transition-state theory on rev-vdW-DF2//r2SCAN+rVV10 gives the reaction O-[C4H12NSi]* + Ru(EtCp)(NC4H4) → O-Ru(NC4H4)* + [C4H12NSi]EtCp (Ru(EtCp)(NC4H4) = (ethylcyclopentadienyl)(pyrrolyl)ruthenium) at a full inhibitor layer of bis(dimethylamino)dimethylsilane (bound by SiMe2(NMe2)2 + H* → SiC4H12N* + C2H7N; 2.1 per nm²) on amorphous SiO2 with 4.1 OH/nm² (1.45 nm² supercell, gas pressure 10 Pa) (remark: not checked against measurements; a higher saddle may lie on the way; from a constrained structure, not a true saddle; one patch of a glass that a learned potential made; the slab has a lower form; with estimated vibrations) a log10 of the net rate per site in s⁻¹, ignoring competing reactions (150 °C) of -38.6, a log10 of the net rate per site in s⁻¹, ignoring competing reactions (250 °C) of -31.6 and a log10 of the net rate per site in s⁻¹, ignoring competing reactions (350 °C) of -26.9. transition-state theory on ωB97M-V//r2SCAN+rVV10 gives the reaction O-H* + HfCl4 → O-HfCl3* + HCl at a full inhibitor layer of butylphosphonic acid (bound by BuPO3H2 + OH* → PC4H10O3* + H2O; 5.4 per nm²) on amorphous Al2O3 with 7.2 OH/nm² (1.11 nm² supercell, gas pressure 10 Pa) (remark: not checked against measurements; from a constrained structure, not a true saddle; one patch of a glass that a learned potential made; the final products' energy is unknown; the reference layer relaxed to a lower form; the slab has a lower form; with estimated vibrations) a log10 of the net rate per site in s⁻¹, ignoring competing reactions (150 °C) of -71.0, a log10 of the net rate per site in s⁻¹, ignoring competing reactions (250 °C) of -57.4 and a log10 of the net rate per site in s⁻¹, ignoring competing reactions (350 °C) of -48.2. transition-state theory on rev-vdW-DF2//r2SCAN+rVV10 gives the reaction MoCl5 → MoCl4* + Cl* at a full inhibitor layer of trimethylamine (bound by NMe3 → C3H8N* + ½ H2; 3.4 per nm²) on clean W(110) surface (1.48 nm² supercell, gas pressure 10 Pa) (remark: not checked against measurements; the product can fall back, so it assumes a further step that takes 1 s; with estimated vibrations) a log10 of the net rate per site in s⁻¹, ignoring competing reactions (250 °C) of -3.1, a log10 of the net rate per site in s⁻¹, ignoring competing reactions (400 °C) of -2.2 and a log10 of the net rate per site in s⁻¹, ignoring competing reactions (550 °C) of -1.6. transition-state theory on optB88-vdW//r2SCAN+rVV10 predicts that the reaction N-[C2H6ClSi]* + MoO2Cl2 → N-MoOCl2(O[C2H6ClSi])* at a full inhibitor layer of dichlorodimethylsilane (bound by SiMe2Cl2 + H* → SiC2H6Cl* + HCl; 2.6 per nm²), less one molecule per cell, on amorphous Si3N4, surface groups: 4.3 NH2/nm² + 4.3 NH/nm² (1.16 nm² supercell, gas pressure 10 Pa) (remark: not checked against measurements; its edge-sharing tetrahedra may be unusually reactive; one patch of a glass that a learned potential made; the slab has a lower form; with estimated vibrations) has a log10 of the net rate per site in s⁻¹, ignoring competing reactions (250 °C) of -14.2, a log10 of the net rate per site in s⁻¹, ignoring competing reactions (400 °C) of -11.1 and a log10 of the net rate per site in s⁻¹, ignoring competing reactions (550 °C) of -9.4. transition-state theory on rev-vdW-DF2//r2SCAN+rVV10 predicts that the reaction HfCpCl3 → Hf(C5H5)Cl2* + Cl* (HfCpCl3 = trichloro(cyclopentadienyl)hafnium) at a full inhibitor layer of butanethiol (bound by BuSH → C4H9S* + ½ H2; 6.1 per nm²), less one molecule per cell, on clean Cu(111) surface (1.48 nm² supercell, gas pressure 10 Pa) (remark: not checked against measurements; a product has no bond to the surface, and might desorb; the product can fall back, so it assumes a further step that takes 1 s; with estimated vibrations) has a log10 of the net rate per site in s⁻¹, ignoring competing reactions (150 °C) of -30.2, a log10 of the net rate per site in s⁻¹, ignoring competing reactions (250 °C) of -25.1 and a log10 of the net rate per site in s⁻¹, ignoring competing reactions (350 °C) of -23.1. transition-state theory on HSE06-D3(BJ)//r2SCAN+rVV10 gives the reaction O-[C3H9Si]* + MoO2Cl2 → O-MoOCl2(O[C3H9Si])* at a full inhibitor layer of (dimethylamino)trimethylsilane (bound by SiMe3(NMe2) + H* → SiC3H9* + C2H7N; 2.5 per nm²) on amorphous HfO2 with 6.7 OH/nm² (1.19 nm² supercell, gas pressure 10 Pa) (remark: not checked against measurements; an unconfirmed saddle; one patch of a glass that a learned potential made; the product can fall back, so it assumes a further step that takes 1 s; with estimated vibrations) a log10 of the net rate per site in s⁻¹, ignoring competing reactions (250 °C) of -5.0, a log10 of the net rate per site in s⁻¹, ignoring competing reactions (400 °C) of -5.9 and a log10 of the net rate per site in s⁻¹, ignoring competing reactions (550 °C) of -7.3. transition-state theory on optB88-vdW//r2SCAN+rVV10 predicts that the reaction MoO2Cl2 → MoOCl* + O* + Cl* (in which further bonds part too) on clean Ru(0001) surface (1.01 nm² supercell, gas pressure 10 Pa) (remark: r2SCAN+rVV10 missed its lab check on sticking probabilities; a higher saddle may lie on the way; other bonds change too; the adsorbed molecule has a nearly broken bond; the product can fall back, so it assumes a further step that takes 1 s; the saddle may be that of another motion; with estimated vibrations) has a log10 of the net rate per site in s⁻¹, ignoring competing reactions (150 °C) of 0.7, a log10 of the net rate per site in s⁻¹, ignoring competing reactions (250 °C) of 0.6, a log10 of the net rate per site in s⁻¹, ignoring competing reactions (350 °C) of 0.5 and a log10 of the net rate per site in s⁻¹, ignoring competing reactions (450 °C) of 0.5. transition-state theory on r2SCAN+rVV10 predicts that the reaction OH* + BuSH → SBu* + H2O (BuSH = butanethiol) on amorphous InGaZnO4 with 6.9 OH/nm² (1.16 nm² supercell, gas pressure 10 Pa) (remark: this method missed its lab check on sticking probabilities; one patch of a glass that a learned potential made; the slab has a lower form) has a log10 of the net rate per site in s⁻¹, ignoring competing reactions (150 °C) of 4.4, a log10 of the net rate per site in s⁻¹, ignoring competing reactions (250 °C) of 4.3, a log10 of the net rate per site in s⁻¹, ignoring competing reactions (350 °C) of 4.0 and a log10 of the net rate per site in s⁻¹, ignoring competing reactions (450 °C) of 3.5. transition-state theory on rev-vdW-DF2//r2SCAN+rVV10 gives the reaction Ru(tmm)(CO)3 → Ru(tmm)(CO)2* + CO (Ru(tmm)(CO)3 = tricarbonyl(trimethylenemethane)ruthenium) on F-terminated TiN(111) (a full F monolayer on the sites of the next N layer) (0.93 nm² supercell, gas pressure 10 Pa) (remark: this method missed its lab check on sticking probabilities; a higher saddle may lie on the way) a log10 of the net rate per site in s⁻¹, ignoring competing reactions (150 °C) of -18.6, a log10 of the net rate per site in s⁻¹, ignoring competing reactions (250 °C) of -14.8, a log10 of the net rate per site in s⁻¹, ignoring competing reactions (350 °C) of -12.3 and a log10 of the net rate per site in s⁻¹, ignoring competing reactions (450 °C) of -10.4. transition-state theory on rev-vdW-DF2//r2SCAN+rVV10 gives the reaction MoOF4 → MoOF3* + F* at a full inhibitor layer of (dimethylamino)trimethylsilane (bound by SiMe3(NMe2) → SiC5H14N* + ½ H2; 2.0 per nm²) on bare Mo(110) (1.54 nm² cell, gas at 10 Pa) (remark: not checked against measurements; the inhibitors move aside, over an unknown barrier; the product can fall back, so it assumes a further step that takes 1 s; with estimated vibrations) a log10 of the net rate per site in s⁻¹, ignoring competing reactions (250 °C) of 0.7, a log10 of the net rate per site in s⁻¹, ignoring competing reactions (400 °C) of 0.6 and a log10 of the net rate per site in s⁻¹, ignoring competing reactions (550 °C) of 0.5. transition-state theory on r2SCAN+rVV10 gives the reaction O-H* + Ru(tmm)(CO)3 → O-Ru(CO)3(tmm·H)* (Ru(tmm)(CO)3 = tricarbonyl(trimethylenemethane)ruthenium) at a full inhibitor layer of acetylacetone (enol) (bound by Hacac + OH* → C5H7O2* + H2O; 3.1 per nm²) on amorphous Ta2O5 with 4.7 OH/nm² (1.27 nm² supercell, gas pressure 10 Pa) (remark: not checked against measurements; one patch of a glass that a learned potential made; the product can fall back, so it assumes a further step that takes 1 s; the slab has a lower form; with estimated vibrations) a log10 of the net rate per site in s⁻¹, ignoring competing reactions (150 °C) of -15.8, a log10 of the net rate per site in s⁻¹, ignoring competing reactions (250 °C) of -15.5 and a log10 of the net rate per site in s⁻¹, ignoring competing reactions (350 °C) of -15.3.